AlAgGeSe4 (space group I-4, no. 82) by HSE -> calculated band-gap energy 2.5 eV; vs experimental value: AlAgGeSe4 (phase not stated): band gap 2.02 eV
NpAsTe (space group P21/m, no. 11) by HSE -> calculated band-gap energy 0.0 eV
SnNiLaSi (space group Cmcm, no. 63) by r²SCAN -> calculated band-gap energy 0.0 eV
Cs6H5I (space group C2/m, no. 12) by HSE -> calculated band-gap energy 3.9 eV
Mo3Zn2Ag2O12 (space group P1, no. 1) by HSE -> calculated band-gap energy 3.6 eV
RuEuTeO6 (space group P-31c, no. 163) by HSE -> calculated band-gap energy 0.1 eV
SmSrCsBr6 (space group P-31c, no. 163) by HSE (remark: 4f levels left out) -> calculated band-gap energy 5.8 eV
MoWSe3S (space group P3m1, no. 156) by HSE -> calculated band-gap energy 1.0 eV